crystal & symmetry & functional & largest absolute integrated magnetization in any Rh atomic sphere [μB] & largest absolute integrated magnetization in any O atomic sphere [μB] \\
\hline
Na$_{3}$Hg$_{2}$RhO$_{6}$ & C2/m & HSE & 0.99 & 0.12 \\